Computed values

Ba₃SbTe (P3m1, trigonal); r2SCAN+rVV10; density: 4.09 g/cm³; energy above competing phases: 179 meV/atom; cohesive energy: 3.73 eV/atom; states at Fermi level: 0.40 per eV per atom
Ti₂AlB₆ (P6/mmm, hexagonal); r²SCAN; volume: 8 Å³ per atom
Mg4TiN4 (Cmcm); r²SCAN; formation energy: -1.1 eV per atom
Sc6UN8 (Fm-3m); r²SCAN; shear modulus: 115 GPa; Young's modulus: 284 GPa
ordered Hg₀.₅Cd₀.₅Te₀.₅Se₀.₅ (R3m, rhombohedral); r2SCAN+rVV10; volume: 32 Å³ per atom
Zr₅In₂C₃H₂ (P3m1, trigonal); r²SCAN; magnetic moment: 0.0 μB per atom
Cu₃Be₂B₃Te₈ (P222₁, orthorhombic); HSE; calculated least direct gap: 1.87 eV
Co₄VN₅ (I4̄, tetragonal); r²SCAN; density: 5.82 g/cm³; energy above competing phases: 105 meV/atom; cohesive energy: 4.90 eV/atom; states at Fermi level: 0.46 per eV per atom